First-principles data

Ag$_{2}$Zn$_{3}$ (P$\bar{3}$m1)
functional: HSE06
volume: 17.9 Å³ per atom

LaInSiGe (P3m1)
functional: r2SCAN
volume: 24.5 Å³ per atom

BiYF6 (Fm-3m)
functional: r2SCAN
volume: 21.9 Å³ per atom

MgLaScCd (F-43m)
functional: r²SCAN+D3(BJ)
volume: 26.1 Å³ per atom

ZrNbSi2As2 (P4mm)
functional: PBEsol
volume: 16.7 Å³ per atom

NbMo$_{3}$ (Immm)
functional: PBEsol
volume: 15.8 Å³ per atom

Fe6Ga2C (P4/mmm)
functional: HSE12s
remark: doubtful
volume: 13.1 Å³ per atom

YSc2In3 (P4/mmm)
functional: PBEsol
volume: 22.9 Å³ per atom

SrSe2 (C2/c)
functional: r2SCAN
volume: 29.4 Å³ per atom

In6BiPt3 (Cm)
functional: r2SCAN
volume: 24.1 Å³ per atom

PbSi$_{3}$Ge$_{4}$ (R3m)
functional: r2SCAN
volume: 23.6 Å³ per atom

LaRh$_{2}$Si$_{2}$N (I4/mmm)
functional: SevenNet-l3i5 (machine-learned potential)
volume: 16.2 Å³ per atom